r²SCAN+rVV10 predicts that BaYO2 (P63/mmc) has a shear modulus μ of 58 GPa and a Young's modulus of 144 GPa.
r²SCAN gives Rb2Ti2O5 (Pbam) a shear modulus μ of 48 GPa and a Young's modulus of 120 GPa.
r²SCAN+rVV10 predicts that Rb31Ga(BF4)2Br24Cl6 (R3m) has a shear modulus μ of 8 GPa and a Young's modulus of 20 GPa.
r²SCAN gives Re4CN (P-6m2) a shear modulus μ of 243 GPa and a Young's modulus of 612 GPa.
r²SCAN+rVV10 predicts that Y7Ni4Sb3Te6 (P31m) has a shear modulus μ of 32 GPa and a Young's modulus of 80 GPa.
r²SCAN+rVV10 predicts that RbTi10O3N8 (R-3m) has a shear modulus μ of 147 GPa and a Young's modulus of 368 GPa.
r²SCAN gives Hf3Pb2CN (P21/m) a shear modulus μ of 32 GPa and a Young's modulus of 83 GPa.
r²SCAN predicts that BiCuI4 (P4122) has a shear modulus μ of 9 GPa and a Young's modulus of 23 GPa.
r²SCAN gives ZnMo2O7 (Pa-3) a shear modulus μ of 20 GPa and a Young's modulus of 48 GPa.
r²SCAN gives Nb4PtZn2 (Cmmm) a shear modulus μ of 96 GPa and a Young's modulus of 247 GPa.
r²SCAN+rVV10 predicts that CaY2O2 (I4/mmm) has a shear modulus μ of 25 GPa and a Young's modulus of 63 GPa.
r²SCAN predicts that Zr7C3Se6 (C2/m) has a shear modulus μ of 74 GPa and a Young's modulus of 182 GPa.
r²SCAN predicts that Y7V8O24 (Cm) has a shear modulus μ of 90 GPa and a Young's modulus of 234 GPa.
r²SCAN predicts that PbCd2O4 (Pbam) has a shear modulus μ of 43 GPa and a Young's modulus of 117 GPa.
r²SCAN predicts that Ba2AlTaO6 (Fm-3m) has a shear modulus μ of 105 GPa and a Young's modulus of 264 GPa.
r²SCAN gives AgNbO4 (P-1) a shear modulus μ of 47 GPa and a Young's modulus of 123 GPa.
r²SCAN+rVV10 predicts that CsAg2I3 (Cmcm) has a shear modulus μ of 6 GPa and a Young's modulus of 15 GPa.
r²SCAN gives KSrTiTaN4 (P4/nmm) a shear modulus μ of 45 GPa and a Young's modulus of 118 GPa.
r²SCAN+rVV10 predicts that Sc3Hf2N5 (I4/mmm) has a shear modulus μ of 191 GPa and a Young's modulus of 455 GPa.
r²SCAN predicts that Gd3ErTi4O14 (R-3m) has a shear modulus μ of 108 GPa and a Young's modulus of 276 GPa.
r²SCAN gives Nb2Co2AlSb (P-4m2) a shear modulus μ of 95 GPa and a Young's modulus of 240 GPa.
r²SCAN predicts that LiMg4CoF12 (P21212) has a shear modulus μ of 39 GPa and a Young's modulus of 102 GPa.
r²SCAN gives Pt6InSb (Fm-3m) a shear modulus μ of 57.3 GPa and a Young's modulus of 158 GPa.
r²SCAN+rVV10 gives CsNb2AsSe2 (P-6m2) a shear modulus μ of 43 GPa and a Young's modulus of 111 GPa.